First-principles data

Calculations on Tl2HCl3 (P-1) with r²SCAN+SOC yield a valence spin splitting of 0.00 meV, a valence spin splitting coefficient α of 0.00 eV Å, a conduction spin splitting of 0.00 meV and a conduction spin splitting coefficient α of 0.00 eV Å.

Calculations on MgPdZn2 (I4/mmm) with r2SCAN yield a unscreened plasma energy of free electrons of 6.81 eV, a least unscreened plasma energy over polarisations of 5.23 eV, a lowest plasmon of 13.86 eV, a plasmonic quality −ε1/ε2 at 633 nm of 0.30, a sunlight absorbed by an opaque piece of 33 % and a daylight through a 10 nm film of 21 %.

With r2SCAN, we obtain for Y2MgPt3Ga4 (P-4m2) an energy of formation of -0.93 eV/atom.

Calculations on ScTa2S4 (Imm2) with r2SCAN yield a field gradient Vzz (Sc) of -2.11 ×10²¹ V/m², a field gradient's asymmetry (Sc) of 0.57, a quadrupole coupling size (Sc) of 11.2 MHz, a highest NQR line (Sc) of 2.32 MHz, a field gradient Vzz (Ta) of -9.46 ×10²¹ V/m² and a field gradient's asymmetry (Ta) of 0.41.

With r2SCAN, we obtain for LaNi6Sn6 (Immm) an interband ε2 (3 eV) of 15 and an interband ε2 (5 eV) of 12.

Calculations on Rb5PdAs2 (P6_3/mmc) with r²SCAN+rVV10 yield a calculated band gap of 0.00 eV.

With r2SCAN, we obtain for SrCaZn2 (P4/mmm) a states at the Fermi level of 0.60 per eV per atom.

With r2SCAN, we obtain for KNa2RhH6 (P-3m1) a quadrupole coupling size (Na) of 3.82 MHz, a highest NQR line (Na) of 1.91 MHz, a field gradient Vzz (Rh) of 2.22 ×10²¹ V/m², a field gradient's asymmetry (Rh) of 0.00, a field gradient Vzz (H) of 1.02 ×10²¹ V/m² and a field gradient's asymmetry (H) of 0.18.

With r2SCAN, we obtain for BaPt4Ge12 (Im-3) a mean Bader basin volume (Ba) of 23.9 Å³, a mean Bader basin volume (Pt) of 22.4 Å³ and a mean Bader basin volume (Ge) of 18.1 Å³.

With r2SCAN, we obtain for SrCa4Ir (Immm) a permittivity at 633 nm (ε1) of -4.9 and a permittivity at 633 nm (ε2) of 6.0.

With r2SCAN, we obtain for BaAg2Ga5 (Immm) a plasma frequency of 5.12 eV, a rms Fermi velocity of 7.79 ×10⁵ m/s, a resistivity times mean free path of 15.5 ×10⁻¹⁶ Ω m², a lowest plasma frequency of 4.66 eV, a highest plasma frequency of 5.64 eV and a resistivity times mean free path along best axis of 13.2 ×10⁻¹⁶ Ω m².

With r²SCAN+rVV10, we obtain for Sr3SnS4 (I4/mmm) a nearest neighbours (Sn–S) of 2.97 Å and a nearest neighbours (Sr–S) of 2.98 Å.